With PET-MAD-S 1.6+D3(BJ) (machine-learned potential), we obtain for a sheet of HfSSe (P3m1) (3 layers) a cleavage energy of 0.4 J/m².